Simulation summary

* MgBeSn₂P₄ (I4̄, no. 82): r²SCAN, on the structure from B3LYP electronic permittivity in r2SCAN 9.36
* CaBeGe₂As₄ (I4̄, no. 82): r²SCAN, on the structure from B3LYP electronic permittivity in r2SCAN 12.55
* Pb₂PtO₄ (Pbam, no. 55): r²SCAN, on the structure from r²SCANh electronic permittivity in r2SCAN 6.46
* MgCdSn₂P₄ (I4̄, no. 82): r²SCAN, on the structure from HSEsol electronic permittivity in r2SCAN 9.04
* AsTeSe₂ (P1, no. 1): r²SCAN, on the structure from HSEsol electronic permittivity in r2SCAN 6.88
* Rb₂HgSnTe₄ (I4̄2m, no. 121): r²SCAN, on the structure from HSEsol electronic permittivity in r2SCAN 7.21
* thallium tantalum selenide (I4̄3m, no. 217): r²SCAN, on the structure from HSEsol electronic permittivity in r2SCAN 7.31
* In₅As₃S₃ (Pmm2, no. 25): r²SCAN, on the structure from HSEsol electronic permittivity in r2SCAN 7.92
* YAl₃N₄ (Cm, no. 8): r²SCAN, on the structure from HSE06 electronic permittivity in r2SCAN 5.00
* ScSbTe3 (Pnma): r²SCAN, on the structure from r²SCAN+rVV10 electronic permittivity in r2SCAN 12.83
* NdCu3S3 (R-3): r²SCAN, on the structure from HSE06 electronic permittivity in r2SCAN 9.12
* orthorhombic indium monosulfide (Pnnm, no. 58): r²SCAN, on the structure from HSEsol electronic permittivity in r2SCAN 8.04
* HgCd₄Te₅ (R3m, no. 160): r²SCAN, on the structure from r²SCANh electronic permittivity in r2SCAN 8.76
* Rb₂CdSnS₄ (I4̄2m, no. 121): r²SCAN, on the structure from HSEsol electronic permittivity in r2SCAN 4.37
* SnSb4O12 (Pbcn): r²SCAN, on the structure from r²SCAN electronic permittivity in r2SCAN 3.37
* LiBeSb (P6₃mc, no. 186): r²SCAN, on the structure from r²SCAN electronic permittivity in r2SCAN 11.73
* InGeSe₃ (P3̄1m, no. 162): r²SCAN, on the structure from HSE06 electronic permittivity in r2SCAN 6.87
* Dy₂ZrS₅ (Pnma, no. 62): r²SCAN, on the structure from HSE06 electronic permittivity in r2SCAN 8.31
* K₂Ga₄O₇ (C222₁, no. 20): r²SCAN, on the structure from PBE0 electronic permittivity in r2SCAN 3.00
* Ba₃TiO₅ (I4/mcm, no. 140): r²SCAN, on the structure from r²SCAN0 electronic permittivity in r2SCAN 3.90